Calculated properties

Cs₃RbCa₄As₂Sb₂ (I4mm) by DFT-r2SCAN -> highest zone-centre vibration of the computed cell 236.7 cm⁻¹, energy of mixing from Cs2Ca2AsSb and Rb2Ca2AsSb in the P4mm structure 2.138 meV/atom
Se₅S₃ (P1) by HSE06+D3 -> highest zone-centre vibration of the computed cell 420.3 cm⁻¹, energy of mixing from S and Se in the C2221 structure 30.70 meV/atom
Cs₂CuAgPo₂ (P4̄m2) by PET-MAD-S 1.6 (machine-learned potential) -> highest zone-centre vibration of the computed cell 109.7 cm⁻¹
Pb₂HgS₂Se (P1) by DFT-r2SCAN -> highest zone-centre vibration of the computed cell 263.9 cm⁻¹
Cs₄Cd₂SeS₃ (Cm) by DFT-r2SCAN -> highest zone-centre vibration of the computed cell 267.9 cm⁻¹, energy of mixing from Cs2CdS2 and Cs2CdSe2 in the Ibam structure 1.656 meV/atom
zinc silicide Zn₂Si (Fm3̄m) by AM05 -> highest zone-centre vibration of the computed cell 309.6 cm⁻¹
Ba6Se3TeS2 (C2/m) by DFT-HSE06 -> highest zone-centre vibration of the computed cell 180.7 cm⁻¹, energy of mixing from Ba2SeTe and Ba2SeS in the P4/mmm structure 2.362 meV/atom
LiNbO3 (P-1) by DFT-r2SCAN -> highest zone-centre vibration of the computed cell 785.9 cm⁻¹
magnesium zinc telluride MgZnTe₂ (P4̄m2) by DFT-PBEsol -> highest zone-centre vibration of the computed cell 273.8 cm⁻¹, energy of mixing from ZnTe and MgTe in the F-43m structure 19.21 meV/atom
potassium sodium gold antimonide KNa₂Au₃Sb₂ (R3̄m) by DFT-HSE06 -> highest zone-centre vibration of the computed cell 194.1 cm⁻¹
GeSSe (P21/c) by r2SCAN+D3(BJ) -> highest zone-centre vibration of the computed cell 423.1 cm⁻¹
Pt₅Au intermetallic (P2/m) by EAM (force field) -> highest zone-centre vibration of the computed cell 156.2 cm⁻¹
Li₂ThGeSeS₃ (Pm) by DFT-HSE06 -> highest zone-centre vibration of the computed cell 324.0 cm⁻¹
AlIn3Te4 (I422) by DFT (LDA) -> highest zone-centre vibration of the computed cell 185.3 cm⁻¹
Mo₄As₇P (P3m1) by DFT-r2SCAN -> highest zone-centre vibration of the computed cell 413.1 cm⁻¹, energy of mixing from MoAs2 and MoP2 in the P-6m2 structure 6.789 meV/atom
Sb6WO12 (R-3) by DFT-r2SCAN -> highest zone-centre vibration of the computed cell 878.5 cm⁻¹
Sb₂S₂Te (Cm) by r2SCAN+D3(BJ) -> highest zone-centre vibration of the computed cell 252.5 cm⁻¹
CaPdAu₄ intermetallic (Amm2) by PET-OMat-S (machine-learned potential) -> highest zone-centre vibration of the computed cell 195.2 cm⁻¹
calcium gold antimonide Ca₂AuSb (I4/mmm) by N12-SX -> highest zone-centre vibration of the computed cell 234.2 cm⁻¹
Ga₈Sb₃As₅ (I4̄m2) by DFT-r2SCAN -> highest zone-centre vibration of the computed cell 250.2 cm⁻¹, energy of mixing from GaAs and GaSb in the F-43m structure 36.57 meV/atom
magnesium cadmium selenide Mg₅CdSe₆ (Cm) by DFT-PBEsol -> highest zone-centre vibration of the computed cell 297.4 cm⁻¹, energy of mixing from CdSe and MgSe in the F-43m structure 0.709 meV/atom
Ba2ZrSnO6 (Fm-3m) by SevenNet-0 (machine-learned potential) -> highest zone-centre vibration of the computed cell 725.9 cm⁻¹
NaSbTe₂ (C2/m) by DFT-PBEsol (remark: doubtful: it relaxed to a cell whose proportions differ from the given one's by over 8%) -> highest zone-centre vibration of the computed cell 163.8 cm⁻¹
Rb₂ZrClI₄Br (I4mm) by DFT-r2SCAN -> highest zone-centre vibration of the computed cell 315.6 cm⁻¹
Cd₅ZnSeS₃Te₂ (Cm) by DFT-HSE06 -> highest zone-centre vibration of the computed cell 288.4 cm⁻¹, energy of mixing from Cd5ZnSe4Te2 and Cd5ZnS4Te2 in the Cm structure -0.647 meV/atom
AgTlInAlF₆ (F4̄3m) by DFT-r2SCAN -> highest zone-centre vibration of the computed cell 562.5 cm⁻¹
Sc2TiIn3 (P4/mmm) by MACE-MPA-0 (machine-learned potential) -> highest zone-centre vibration of the computed cell 215.3 cm⁻¹
D019 TiAl₃ by PET-OMat-S (machine-learned potential) -> highest zone-centre vibration of the computed cell 347.7 cm⁻¹
CoNiF₂Br₂ (Pm) by r2SCAN+rVV10 -> highest zone-centre vibration of the computed cell 388.4 cm⁻¹, largest spin moment on one atom 2.607 μB, energy of mixing from CoFBr and NiFBr in the P21/m structure 4.163 meV/atom
BaCd2N2 (P-3m1) by DFT-r2SCAN -> highest zone-centre vibration of the computed cell 443.6 cm⁻¹
zirconium titanium nickel germanide ZrTiNi₂Ge₂ (R3m) by HISS -> highest zone-centre vibration of the computed cell 306.0 cm⁻¹
lime (CaO) by DFT-r2SCAN -> highest zone-centre vibration of the computed cell 291.6 cm⁻¹